First-principles data

Ti-Cu-Sn compound TiCuSn (P6₃mc) by r2SCAN => zero point swelling 0.38 % of volume, volume at 300 K 16.93 Å³/atom, density at 300 K 7.52 g/cm³, static bulk modulus 88 GPa, bulk modulus at 0 K 87 GPa, bulk modulus at 300 K 84 GPa
TiSnO4 (Cmmm), electrons by r2SCAN+SOC => Seebeck coefficient at 300 K (doping 1e+18 per cm³) -455 μV/K, Seebeck coefficient at 300 K (doping 1e+19 per cm³) -262 μV/K, Seebeck coefficient at 300 K (doping 1e+20 per cm³) -100 μV/K, Seebeck coefficient at 300 K (doping 1e+21 per cm³) -29 μV/K